Calculated properties

elemental sulfur (S) (Cmme); optB88-vdW; electron effective mass 0.19 m_e
molybdic anhydride-II, +3% shear deformation between [100] and [010]; r2SCAN+rVV10 (remark: doubtful: two programs disagree under rev-vdW-DF2); electron effective mass 1.07 m_e